Simulation summary

BaAl2S4 (barium aluminum sulfide) (I-4)
functional: HSE06
calculated band gap: 5.03 eV
expt.: BaAl2S4 (cubic, Pa-3): band gap 4.1 eV

Tl3Ag5Te4 (thallium silver telluride) (R3m)
functional: PBE
magnetization M: 0.00 μB/atom

Mn3Fe2Se6 (C2)
functional: HSE06
calculated band gap: 1.85 eV

CsLuSe2 (cesium lutetium selenide) (P63/mmc)
functional: HSEsol
heat of formation: -1.91 eV atom⁻¹

ScAl3C3 (P63/mmc)
functional: PBE
elastic shear modulus: 137.7 GPa
modulus of elasticity: 324 GPa

LiO4ScSi (Cmcm)
functional: PBE
heat of formation: -2.93 eV atom⁻¹

Cs2Hg3S4 (Ibam)
functional: r2SCAN+rVV10
elastic shear modulus: 13 GPa
modulus of elasticity: 33 GPa

Li2Ba2BeAs4 (lithium barium beryllium arsenide) (Ibam)
functional: r2SCAN+rVV10
heat of formation: -0.90 eV atom⁻¹

Sc2Rh5PdB2 (scandium rhodium palladium boride) (P4/mmm)
functional: r²SCAN
magnetization M: 0.06 μB/atom

HInSiSr (P3m1)
functional: r2SCANh
magnetization M: 0.00 μB/atom

EuY2S4 (europium yttrium sulfide) (I-42d)
functional: r²SCAN
heat of formation: -2.39 eV atom⁻¹

LiV2O4 (Fd-3m)
functional: r2SCAN+U
maximum local magnetic moment: 1.21 μB
magnetization: 0.50 T
abs(P(EF)): 100 %

KZnBi (P63/mmc)
functional: r²SCAN
elastic shear modulus: 16 GPa
modulus of elasticity: 40 GPa

CuTiSbTe2 (P-3m1)
functional: r2SCAN+D4
magnetization M: 0.00 μB/atom

FeCl3 (iron trichloride) (C2/c)
functional: r2SCAN+rVV10
magnetization M: 0.00 μB/atom

AgMnCrO4 (Imma)
functional: r²SCAN
heat of formation: -1.73 eV atom⁻¹

InSeI (indium selenide iodide) (P3m1)
functional: r2SCAN+rVV10
heat of formation: -0.65 eV atom⁻¹

Lu10O23Se4 (C2/c)
functional: HSE06
calculated band gap: 5.64 eV

Rb7Fe2F11 (rubidium iron fluoride) (C2/c)
functional: r2SCAN+U
V/N: 18.9 Å³/atom

LiAgPS3 (P-31m)
functional: r2SCAN+D4
calculated density: 3.62 g cm⁻³
E_compound − E_competing phases: 13 meV/atom

Tl2ZnS2 (thallium zinc sulfide) (Ibam)
functional: r2SCAN+rVV10
V/N: 25.6 Å³/atom

BaNd2ZnS5 (barium neodymium zinc sulfide) (I4/mcm)
functional: PBE
calculated density: 5.05 g cm⁻³
E_compound − E_competing phases: 26 meV/atom

USc2Rh5B2 (P4/mbm)
functional: r²SCAN
calculated density: 9.86 g cm⁻³
atomization energy per atom: 6.07 eV atom⁻¹
D(EF): 0.471 per eV per atom

FeOBr (iron(III) oxide bromide) (I212121)
functional: PBE
heat of formation: -0.90 eV atom⁻¹